Computed values

low-cristobalite SiO₂(101) (single-silanol coverage: 4.9 nm⁻²), band of the Si-O stretch of OH bonded to Si (one mode per cell) at the reacting site after the step O-H* + Ru(EtCp)(dmpd) → O-Ru(EtCp)* + Hdmpd (dmpd = 2,4-dimethylpentadienyl), cell area 1.6 nm² by r2SCAN+rVV10 (remark: the product may have lower forms) => mean length of the bonds involved in the stretch 1.627 Å, k_∥ (Cartesian, interatomic, along the bond) 26.3 eV/Å²